DFT results

Task: estimate the a dielectric-dependent hybrid with spin–orbit coupling result for the junction between Ba0.5Pb0.5Ti0.75Ge0.25O3 and CaSnO3 on BiAl0.25Sc0.75O3(001).
Answer: valence-band edge of Ba0.5Pb0.5Ti0.75Ge0.25O3 above that of CaSnO3 1.60 eV, computed band gap of Ba0.5Pb0.5Ti0.75Ge0.25O3 2.66 eV and computed band gap of CaSnO3 4.93 eV

Task: estimate the HSE06 with spin–orbit coupling result for the junction between ZnS and GaP on GaP(110).
Answer: valence-band edge of ZnS above that of GaP -1.07 eV, computed band gap of ZnS 3.25 eV and computed band gap of GaP 2.22 eV
Experiment gives the interface of ZnS with GaP a valence band offset of 0.83 eV (GaP's edge is the higher).

Q: What does HSE06 with spin–orbit coupling give for the junction between Al0.125Ga0.875As0.375Sb0.625 and Al0.125Ga0.875As0.5Sb0.5 on InP(001)?
A: The valence-band edge of Al0.125Ga0.875As0.375Sb0.625 above that of Al0.125Ga0.875As0.5Sb0.5 is 0.157 eV and the computed band gap of Al0.125Ga0.875As0.375Sb0.625 is 0.828 eV.

Task: estimate the HSE06 with spin–orbit coupling result for Hg0.1875Zn0.8125Se/Ge on Ge(110).
Answer: valence-band edge of Hg0.1875Zn0.8125Se above that of Ge -1.14 eV, computed band gap of Hg0.1875Zn0.8125Se 1.66 eV and computed band gap of Ge 0.716 eV